Compound	Symmetry	Method	Remark	top zone-centre optical mode [cm^-1]
YAuSi	P-62m	DFT (PBEsol)	without LO-TO splitting	304
intermetallic Ir4CoAl5	P4/mmm	PET-OMat-S (machine-learned potential)	without LO-TO splitting	430
intermetallic MoCr4	I4/m	DFT (PBEsol)	without LO-TO splitting	328
YAuO	P4/nmm	DFT (PBEsol)	without LO-TO splitting	545
SrZn2InGa	Imm2	MACE-MPA-0 (machine-learned potential)	without LO-TO splitting	182
Ba2Au6Ge3 (barium gold germanide)	P-62m	PET-OMAD-S (machine-learned potential)	without LO-TO splitting	197
intermetallic Co3PtNi2	P3m1	EAM (force field)	without LO-TO splitting	306
CsHgTlCl6	P312	MACE-MPA-0 (machine-learned potential)	without LO-TO splitting	257
CaY2Cu6	P6/mmm	DFT (PBEsol)	without LO-TO splitting	230
Y6In3O2 (yttrium indium oxide)	I4/mmm	DFT (PBEsol)	without LO-TO splitting	327
intermetallic PtCu3Zn	C2/m	PET-MAD-S 1.6 (machine-learned potential)	without LO-TO splitting	222
intermetallic Ba7Sr4Ca	P-3m1	DFT (PBEsol)	without LO-TO splitting	107
ZnWN2 (zinc tungsten nitride)	P6_3/mmc	PET-OMat-S (machine-learned potential)	without LO-TO splitting	724
ordered Sr0.7Ca0.3	P-1	DFT (PBEsol)	without LO-TO splitting	128
intermetallic Zr3Rh2AuAl3	P-62m	PET-MAD-S 1.6 (machine-learned potential)	without LO-TO splitting	328
intermetallic LaAgInGa	F-43m	DFT (PBEsol)	without LO-TO splitting	148
Cs5HF4	I4/m	PET-MAD-S 1.6 (machine-learned potential)	without LO-TO splitting	537
CaPt3P (calcium platinum phosphide)	I4mm	PET-OMat-S (machine-learned potential)	without LO-TO splitting	436
intermetallic MgNi5	Cmmm	PET-OMat-S (machine-learned potential)	without LO-TO splitting	353
Ti2SnO6	P-31m	rigid-ion Morse (force field)	without LO-TO splitting	821
intermetallic YMn2Ga4	I4/mmm	PET-OMat-S (machine-learned potential)	without LO-TO splitting	238
La2Sc2Sb2P	I4/mmm	DFT (PBEsol)	without LO-TO splitting	521
FrLi2As (francium lithium arsenide)	Pmmn	PET-MAD-S 1.6 (machine-learned potential)	without LO-TO splitting	442
Hf3Zr2S4Se6	Cm	rVV10	without LO-TO splitting	305
Ba4SbTe2Cl	I4/mmm	DFT (PBEsol)	without LO-TO splitting	113
intermetallic CoNi2Zn	I4/mmm	DFT (PBEsol)	without LO-TO splitting	285
Al2S2Se	C2/m	PET-MAD-S 1.6+D3(BJ) (machine-learned potential)	without LO-TO splitting	512
Ti3MoN2 (titanium molybdenum nitride)	C2/m	PET-MAD-S 1.6 (machine-learned potential)	without LO-TO splitting	635
Ta3MoGa2C2 (tantalum molybdenum gallium carbide)	P3m1	DFT (PBEsol)	without LO-TO splitting	685
ordered Hf0.5Ti0.5Si0.5Ge0.5	P2_1/m	MACE-MPA-0 (machine-learned potential)	without LO-TO splitting	389
RhAu3Cu4	C2/m	DFT (PBEsol)	doubtful: it relaxed to a cell whose proportions differ from the given one's by over 8%; without LO-TO splitting	224
intermetallic PtPd6Ag2	C2/m	EAM (force field)	without LO-TO splitting	199